Task: estimate the rMGGAC result for delafossite silver gallium oxide (space group R-3m, No. 166).
Answer: 50th-percentile optical transition energy 5.662 eV

Q: What does r²SCAN give for Hf1 S4 Sr2 (space group I4/mmm, No. 139) (at the lattice parameters of Ba2HfS4)?
A: The 50th-percentile optical transition energy is 5.226 eV.

Q: What does PBEsol give for KYS2 (space group P-3m1) (on the lattice of KBiS2)?
A: The 50th-percentile optical transition energy is 5.845 eV.

Task: estimate the mBJ result for Mg5CdO6 (space group P-6m2).
Answer: 50th-percentile optical transition energy 12.62 eV

Task: estimate the CAM-B3LYP result for Bi1 Cu1 O2 (space group P63/mmc, No. 194).
Answer: 50th-percentile optical transition energy 10.29 eV

Task: estimate the r²SCAN result for Au1 Li1 O2 (space group C2/m, No. 12).
Answer: 50th-percentile optical transition energy 5.478 eV

Q: What does PBEsol give for Ag1 F4 Y1 (space group P4/mmm, No. 123) (at the lattice parameters of LaAgF4)?
A: The 50th-percentile optical transition energy is 10.18 eV.

Task: estimate the PBEsol result for α-sodium metaaluminate.
Answer: 50th-percentile optical transition energy 11.73 eV

Q: What does PBEsol give for Ag1 Ga2 Na1 O4 (space group R-3m, No. 166) (m/n superlattice, m = 1, n = 1)?
A: The 50th-percentile optical transition energy is 5.259 eV.

Q: What does r²SCAN give for Cl1 Se1 Y1 (space group F-43m, No. 216)?
A: The 50th-percentile optical transition energy is 5.967 eV.

Q: What does HLE17 give for CsIO3 (cesium iodate) (space group Pmn21, No. 31)?
A: The 50th-percentile optical transition energy is 7.727 eV.

Task: estimate the r²SCAN result for Se2 Sn1 Zn1 (space group Pmmn, No. 59).
Answer: 50th-percentile optical transition energy 2.744 eV

Q: What does TASK give for Au1 O2 Rb1 (space group C2/m, No. 12) (at the lattice parameters of KAuO2)?
A: The 50th-percentile optical transition energy is 7.724 eV.

Task: estimate the WC result for Al2 Cu1 Na1 O4 (space group R-3m, No. 166) (m/n superlattice, m = 1, n = 1).
Answer: 50th-percentile optical transition energy 9.576 eV

Q: What does vdW-DF2 give for BiTaO4 (bismuth tantalate) (space group C2, No. 5)?
A: The 50th-percentile optical transition energy is 5.912 eV.

Q: What does MS0 give for Ag2 Ca1 Se2 (space group I4/mmm, No. 139) (at the lattice parameters of SrAg2Se2)?
A: The 50th-percentile optical transition energy is 3.667 eV.

Q: What does HSE06+BSE give for Cl2 F2 In1 Rb1 (space group P4/mmm, No. 123)?
A: The 50th-percentile optical transition energy is 8.796 eV.

Q: What does LAK give for Sb3O4Br (space group P4/mmm)?
A: The 50th-percentile optical transition energy is 5.910 eV.

Task: estimate the r²SCAN result for Ca1 K1 Sb1 (space group P4/nmm, No. 129).
Answer: 50th-percentile optical transition energy 3.800 eV

Task: estimate the r²SCAN result for Ir1 K1 O6 Rb2 (space group Fm-3m, No. 225).
Answer: 50th-percentile optical transition energy 2.002 eV

Task: estimate the HSE06 result for Au1 O2 Y1 (space group R-3m, No. 166) (remark: doubtful: two programs disagree under PBEsol).
Answer: 50th-percentile optical transition energy 8.090 eV

Task: estimate the r²SCAN result for Sc3RbCu2O6 (space group C2/m).
Answer: 50th-percentile optical transition energy 7.016 eV

Q: What does r²SCAN give for RbIO3 (rubidium iodate) (space group Pmn21, No. 31)?
A: The 50th-percentile optical transition energy is 7.928 eV.

Q: What does HLE17 give for double perovskite strontium aluminum niobate?
A: The 50th-percentile optical transition energy is 8.894 eV.

Task: estimate the TASK result for Cs1 Hg1 Rb1 Te1 (space group F-43m, No. 216).
Answer: 50th-percentile optical transition energy 6.689 eV

Task: estimate the RS-DDH result for Cl1 K2 O1 Rb1 (space group P4/mbm, No. 127).
Answer: 50th-percentile optical transition energy 12.21 eV

Task: estimate the PBEsol result for Li2 O6 Te1 Ti1 (space group Fm-3m, No. 225).
Answer: 50th-percentile optical transition energy 6.021 eV

Q: What does WC give for Bi1 Ge1 I1 O2 (space group I4mm, No. 107)?
A: The 50th-percentile optical transition energy is 4.852 eV.

Q: What does mBJ give for Cs1 Ir1 O6 Rb2 (space group Fm-3m, No. 225)?
A: The 50th-percentile optical transition energy is 2.260 eV.

Q: What does LDA give for Cs2 Hg1 Te2 (space group I4/mmm, No. 139)?
A: The 50th-percentile optical transition energy is 4.177 eV and the directional harmonic mean hole mass ⟨1/m_h*⟩⁻¹ is 0.699 mₑ.

Q: What does r²SCANh give for CaSn2S3 (space group I4/mmm)?
A: The 50th-percentile optical transition energy is 2.854 eV.

Q: What does PBEsol give for Rb2TiF6 (rubidium hexafluorotitanate) (space group Fm-3m, No. 225) (at the lattice parameters of Cs2TiF6)?
A: The 50th-percentile optical transition energy is 10.84 eV.